First-principles data

cubic GaAs (#216), lattice As atom given an initial recoil energy, E_PKA = 15.7 eV, one run, T = 0 K, 144 atoms, CN = 4 (Ga), initial velocity along [0.17 -1 0.01], 48° off the PKA→bonded neighbor vector, impact parameter b = 1.6 Å to Ga 4.4 Å ahead
functional: r²SCAN
remark: not checked against measurements
excess energy of the relaxed damaged cell over the undamaged cell: 7.42 eV

tetragonal TaMoN (#129), r²SCAN geometry
functional: r2SCAN + SOC + Boltzmann transport with a constant mean free path
remark: the same calculation in r2SCAN missed its lab check; the lattice has imaginary phonons at 295 K in one or more functionals; so anisotropic that a polycrystal's value can lie far from the mean
n_H(295 K) from the magnitude of the mean Hall coefficient: 3.35 ×10²² cm⁻³
Hall mobility at 295 K divided by the mean free path in nm: 1.35 cm² V⁻¹ s⁻¹

molybdenum at a Σ5 coincidence-site-lattice symmetric tilt boundary in fcc Ir, (310) plane and [001] tilt axis, substituted for Ir, areal solute concentration 4.28 atoms/nm²
functional: LAK + Landauer transport
remark: the same calculation in r2SCAN missed its lab check on pure metals' clean boundaries; may not be converged
excess specific resistance relative to the clean boundary: 0.177 fΩ m²
areal resistance: 0.997 fΩ m²
1 − T̄ (T̄ = mean electron transmission probability): 66.8 %
area-normalised Landauer conductance, G/A: 0.6699 ×10¹⁵ S/m²

gaseous TiF4(thf), name: tetrafluoro(tetrahydrofuran)titanium
functional: ωB97X-D3(BJ)
θ_max(F–Ti–O): 179 degrees